Simulation summary

formula  space group  system  method  result
Cu2CdSiO4  P-3m1  -  PBEsol  electronic density of states near the Fermi level (within about 0.2 eV) 0.458 states/eV per atom; maximum spin magnetic moment on a single atom 0.000 Bohr magnetons
PdPt2Ni  Pmmm  -2.4% uniaxial strain along [010]  PBE  electronic density of states near the Fermi level (within about 0.2 eV) 1.547 states/eV per atom; average v_F 2.714 10⁵ m/s; spin polarization near the Fermi level -33.91 %; maximum spin magnetic moment on a single atom 0.844 Bohr magnetons; ΔE vs. the undeformed cell 3.011 meV per atom; longitudinal stress in uniaxial tension (+) or compression (−) -2.525 GPa